Calculated properties

Compound & Space group & System & Method & Remark & Result \\
\hline
HfTa$_2$Mo$_3$C$_6$ & No. 123 & - & HISS & - & calculated energy band gap 0.00 eV \\
Hf$_6$NiSb$_2$ & No. 189 & - & DFT-PBEsol & - & near-Fermi-level density of states (DOS, window half-width ≈ 0.2 eV) 0.589 states/eV per atom \\
Hg6SSe2Te3 & Pm & - & r²SCAN+rVV10 & - & formation energy per atom -0.18 eV/atom \\
CdNbIr$_2$ & No. 123 & - & SevenNet-0 (machine-learned potential) & - & isotropic shear modulus μ (Hill approximation) 33.26 GPa; VRH Young's modulus 94.24 GPa; stiffness matrix element C11 226.2 GPa; stiffness matrix element C12 142.5 GPa; stiffness matrix element C13 183.9 GPa; stiffness matrix element C33 259.4 GPa \\
chalcopyrite BeSiAs$_2$ & No. 122 & - & DFT (r2SCAN) & - & formation energy per atom -0.30 eV/atom \\
Ba$_3$Sr$_3$P$_3$ICl$_2$ & No. 8 & -3.6% (001) biaxial strain, out-of-plane dimension fixed & DFT (r2SCAN) & - & strain energy per atom 23.40 meV per atom; average in-plane stress (tensile positive) -3.229 GPa \\
RbHgF & No. 129 & - & DFT-PBEsol & without LO-TO splitting & highest optical phonon frequency at Γ 182 cm⁻¹ \\
Hf$_4$SiC$_2$As & No. 187 & - & hybrid DFT (HSE06) & - & near-Fermi-level density of states (DOS, window half-width ≈ 0.2 eV) 0.282 states/eV per atom \\
Ca$_2$C$_3$ & No. 12 & - & DFT (r2SCAN) & - & a 5.379 Å; lattice parameter b 5.281 Å; lattice parameter c 5.295 Å; crystallographic density D$_x$ 2.649 g/cm3; average nearest-neighbor distance ⟨d$_{NN}$⟩ 1.803 Å; angle β between the conventional lattice vectors a and c 104.4 ° \\
Ag$_5$Pd & No. 155 & with the lattice vectors of Ag$_5$In & HSE03 & - & calculated energy band gap 0.00 eV \\
Mo$_5$Pt & No. 65 & - & hybrid DFT (HSE06) & without LO-TO splitting & highest optical phonon frequency at Γ 241 cm⁻¹ \\
Sc3Y2GaN6 & P-6m2 & - & r²SCAN+D3(BJ) & - & electron band mass 0.54 m_e \\